Crystal & Space group & Theory & Result \\
\hline
orthorhombic Ba$_2$CrS$_4$ & Pnma & r2SCAN+rVV10 & b-axis electron effective mass 0.97 m₀; a-axis electron effective mass 1.2 m₀; electron effective mass along c 1.9 m₀ \\
Zn3MnO4 & Pmn21 & r2SCAN+U & a-axis electron effective mass 0.17 m₀; b-axis electron effective mass 0.17 m₀; electron effective mass along c 0.18 m₀ \\
monoclinic K$_2$SrNpCl$_8$ & P2/m & r2SCAN+rVV10 & electron effective mass along c 9.9 m₀ \\
scheelite-type LuVO4 & I41/a & r2SCAN & m$_n$* parallel to the (001) plane 1.9 m₀; electron effective mass along c 6.3 m₀ \\
AsTe & C2 & r2SCAN+rVV10 & electron effective mass m* along a direction tilted 19° from the reciprocal axis a* 0.28 m₀; effective mass of electrons at an angle of 19° to the crystallographic c axis 0.50 m₀; b-axis electron effective mass 0.71 m₀ \\
C13H10Br2N2O & P21212 & r2SCAN+rVV10 & electron effective mass along c 2.1 m₀; b-axis electron effective mass 4.4 m₀; a-axis electron effective mass 30 m₀ \\
triclinic K$_2$SbClF$_6$ & P1 & r2SCAN & electron effective mass along an axis tilted 14 degrees from [1$\bar{1}$0] 0.93 m₀; electron effective mass along an axis tilted 15 degrees from [110] 0.97 m₀; electron effective mass perpendicular to the ab plane 1.1 m₀ \\
trigonal Ba$_2$LaFe$_3$O$_9$ & P$\bar{3}$m1 & r2SCAN+U & m$_n$* parallel to the (001) plane 0.21 m₀; electron effective mass along c 17 m₀ \\